Simulation summary

Q: What does LDA give for Ag3AuIn8 (I4/m) (remark: doubtful: it includes the strain energy of another functional's geometry)?
A: The E − E(P422 ordering) is 1.388 meV per atom.